HSE06+D3(BJ) run on ordered SiS0.5Se1.5 in Cm, antimony substituting for silicon, 12.5% Sb (remark: doubtful: the k-mesh, or the interpolation on it, may be too coarse) finished: net magnetic moment of the simulation cell (spin only) = 0.000 μB, maximum atom-resolved spin moment = 0.000 μB
rev-vdW-DF2 run on ilmenite-type calcium metastannate, silver substituting for tin, 1 in 6 finished: net magnetic moment of the simulation cell (spin only) = 1 μB, maximum atom-resolved spin moment = 0.264 μB
DFT-PBEsol run on Fr2HCl in R-3m, barium substituting for francium, 1 in 14 (remark: doubtful: the moment doesn't fit the electron count, so bands are partly filled on this k-mesh) finished: net magnetic moment of the simulation cell (spin only) = 0.750 μB, maximum atom-resolved spin moment = 0.023 μB
DFT-PBEsol run on BiTeO4 in P1, iodine substituting for tellurium (3-fold site), 1 in 8 (remark: doubtful) finished: net magnetic moment of the simulation cell (spin only) = 0.333 μB, maximum atom-resolved spin moment = 0.049 μB
r2SCAN-L run on caesium iodate (CsIO3) in Pmn21, germanium substituting for iodine, 1 in 6 finished: net magnetic moment of the simulation cell (spin only) = 1 μB, maximum atom-resolved spin moment = 0.297 μB
DFT-PBEsol run on Zn5CdS5Se in R3, neutral copper at an interstitial site, 24-atom cell (remark: doubtful) finished: net magnetic moment of the simulation cell (spin only) = 0.333 μB, maximum atom-resolved spin moment = 0.049 μB
DFT-r2SCAN run on Ga3Co4Mn in R-3m, neutral cobalt vacancy (8-fold site), 32-atom cell (remark: doubtful) finished: net magnetic moment of the simulation cell (spin only) = 23.98 μB
mBEEF run on nickelous oxide (NiO) in R-3m, calcium substituting for nickel, 1 in 14 finished: net magnetic moment of the simulation cell (spin only) = 2 μB, maximum atom-resolved spin moment = 1.563 μB